Relaxed structures from a DFT study of the aqueous cleavage of the Ga-P bond of GaCl2(H2O)-PH2 (a cluster model of GaP) by HBr; 3 further explicit waters, its parts already together

They can include metastable forms and fragments. Learned potentials proposed many of the starting structures.

An intermediate (1 Br, 2 Cl, 1 Ga, 11 H, 4 O and 1 P atoms, singlet), relaxed in B3LYP-D4 in a continuum of water:
20
pbc="F F F"
O 0.686 -2.956 0.697
Ga -1.008 0.608 0.035
Cl -2.052 1.652 1.806
Cl -2.797 0.416 -1.41
P -0.262 2.797 -0.888
Br 3.163 -1.004 -0.332
O -1.304 -1.262 0.775
O 0.759 0.591 1.175
O 0.204 -0.274 -1.475
H 1.507 -2.481 0.436
H 1.549 0.103 0.822
H -1.327 3.677 -1.152
H 0.44 2.812 -2.108
H 1.136 -0.511 -1.232
H -0.521 -1.906 0.74
H -2.055 -1.715 0.358
H 0.629 0.281 2.087
H 0.875 -3.323 1.575
H -0.185 -1.084 -1.848
H 0.564 3.578 -0.06
